Calculated properties

Crystal & Symmetry & System & Functional & Remark & Result \\
\hline
rhombohedral LaAlO$_3$ & R$\bar{3}$c & Mg dopant on an Al site, with the pure elements as reservoirs & r2SCAN with HSE06 band edges & not checked against measurements & formation energy with Fermi level in mid gap 1.91 eV; most stable charge with Fermi level in mid gap -1 e \\
3R-MoS$_2$ & - & Ar at an interstitial site, with the pure elements as reservoirs & rev-vdW-DF2 with HSE06 band edges & a lower state may be missing; not converged with the cell's size; not checked against measurements & formation energy with Fermi level in mid gap 3.97 eV; most stable charge with Fermi level in mid gap 0.00 e \\
ordered In$_{0.25}$Al$_{0.75}$As & P$\bar{4}$3m & Cr dopant on an In site, an ordered alloy, with the pure elements as reservoirs & HSE06 hybrid DFT & a hybrid suits this metal reservoir poorly; not checked against measurements & formation energy with Fermi level in mid gap 1.10 eV; most stable charge with Fermi level in mid gap -1 e; formation energy with Fermi level at valence band top (charge +1) 1.03 eV; formation energy with Fermi level at valence band top (charge 0) 1.23 eV; formation energy with Fermi level at valence band top (charge -1) 2.17 eV; formation energy with Fermi level at valence band top (charge -2) 4.13 eV \\
ordered Mg$_{0.25}$Zn$_{0.75}$Se & P$\bar{4}$3m & Cu dopant on a Mg site, an ordered alloy, with the pure elements as reservoirs & rev-vdW-DF2 with HSE06 band edges & not checked against measurements & formation energy with Fermi level in mid gap 2.51 eV; most stable charge with Fermi level in mid gap -1 e \\
ordered Ga$_{0.75}$Al$_{0.25}$P & P$\bar{4}$3m & vanadium dopant on an Al site, an ordered alloy, with the pure elements as reservoirs & HSE06 hybrid DFT & a hybrid suits this metal reservoir poorly; not checked against measurements & formation energy with Fermi level in mid gap 0.61 eV; most stable charge with Fermi level in mid gap 0.00 e; formation energy with Fermi level at valence band top (charge 0) 0.61 eV; formation energy with Fermi level at valence band top (charge -1) 2.33 eV \\
ordered Ga$_{0.25}$Al$_{0.75}$P & P$\bar{4}$3m & Pt at an interstitial site, an ordered alloy, with the pure elements as reservoirs & HSE06 hybrid DFT & a lower state may be missing; a hybrid suits this metal reservoir poorly; not checked against measurements & formation energy with Fermi level in mid gap 1.21 eV; most stable charge with Fermi level in mid gap 0.00 e; formation energy with Fermi level at valence band top (charge +2) 0.65 eV; formation energy with Fermi level at valence band top (charge +1) 0.73 eV; formation energy with Fermi level at valence band top (charge 0) 1.21 eV \\
zinc-blende BP & F-43m & Ca on B's site, with the pure elements as reservoirs & HSE06 hybrid DFT & not checked against measurements & formation energy with Fermi level in mid gap 5.95 eV; most stable charge with Fermi level in mid gap 0.00 e; formation energy with Fermi level at valence band top (charge 0) 5.95 eV; formation energy with Fermi level at valence band top (charge -1) 7.36 eV \\
anosovite-type Ta$_3$N$_5$ & - & Er dopant on a Ta site, on the 4c site with 6 N neighbours at a mean 2.08 Å, with the pure elements as reservoirs & r2SCAN with HSE06 band edges & a lower state may be missing; the guest's 4f shell is frozen; not checked against measurements & formation energy with Fermi level in mid gap 1.03 eV; most stable charge with Fermi level in mid gap -2 e \\
cubic La2O3 & Ia-3 & Zr on La's site, on the 8a site with 6 O neighbours at a mean 2.45 Å, with the pure elements as reservoirs & HSE06 hybrid DFT & a lower state may be missing; a hybrid suits this metal reservoir poorly; not checked against measurements & formation energy with Fermi level in mid gap -0.63 eV; most stable charge with Fermi level in mid gap 1 e; formation energy with Fermi level at valence band top (charge +1) -3.10 eV \\
clausthalite (PbSe) & - & Sn dopant on a Pb site, with the pure elements as reservoirs & HSE06 hybrid DFT & not checked against measurements & formation energy with Fermi level in mid gap 0.43 eV; most stable charge with Fermi level in mid gap 0.00 e; formation energy with Fermi level at valence band top (charge 0) 0.43 eV \\
GaAlSb2 & P-4m2 & Mg on Ga's site, an ordered alloy, with the pure elements as reservoirs & HSE06 hybrid DFT & not checked against measurements & formation energy with Fermi level in mid gap 0.06 eV; most stable charge with Fermi level in mid gap -1 e; formation energy with Fermi level at valence band top (charge -1) 0.60 eV \\
ordered In$_{0.5}$Al$_{0.5}$P & P$\bar{4}$m2 & Si dopant on an In site, with the pure elements as reservoirs & r2SCAN with HSE06 band edges & not checked against measurements & formation energy with Fermi level in mid gap 0.62 eV; most stable charge with Fermi level in mid gap 1 e \\
MgAl$_2$O$_4$ spinel & Fd$\bar{3}$m & Pd dopant on an Al site, with the pure elements as reservoirs & r2SCAN with HSE06 band edges & not checked against measurements & formation energy with Fermi level in mid gap 7.82 eV; most stable charge with Fermi level in mid gap 0.00 e \\
luzonite Ga$_{0.75}$Al$_{0.25}$As & P$\bar{4}$3m & W at an interstitial site, an ordered alloy, with the pure elements as reservoirs & rev-vdW-DF2 with HSE06 band edges & a lower state may be missing; not checked against measurements & formation energy with Fermi level in mid gap 4.76 eV; most stable charge with Fermi level in mid gap 1 e \\
ordered AlSb$_{0.5}$As$_{0.5}$ & P$\bar{4}$m2 & Si at an interstitial site, an ordered alloy, with the pure elements as reservoirs & HSE06 hybrid DFT & a lower state may be missing; not checked against measurements & formation energy with Fermi level in mid gap 2.91 eV; most stable charge with Fermi level in mid gap 2 e; formation energy with Fermi level at valence band top (charge +2) 1.57 eV; formation energy with Fermi level at valence band top (charge 0) 3.36 eV \\
cubic Dy$_2$O$_3$ & - & Ru dopant on a Dy site, on the 8a site with 6 O neighbours at a mean 2.28 Å, with the pure elements as reservoirs & rev-vdW-DF2 with HSE06 band edges & the guest's 4f shell is frozen; not checked against measurements & formation energy with Fermi level in mid gap 7.98 eV; most stable charge with Fermi level in mid gap 1 e \\